Simulation summary

[r2SCAN meta-GGA] CuAgCoMo [F-43m]: density of states within about 0.2 eV of the Fermi level = 0.649 states/eV per atom, mean Fermi velocity = 2.847 10⁵ m/s, spin polarisation near the Fermi level = -39.68 %, largest spin moment on one atom = 1.688 μB, Drude plasma energy (mean over directions) = 3.374 eV, resistivity times mean free path, ρλ (mean over directions) = 13.79 10⁻¹⁶ Ω m²
[DFT (PBEsol)] Al5W [P6_322] (remark: without LO-TO splitting): highest zone-center phonon frequency = 411 cm-1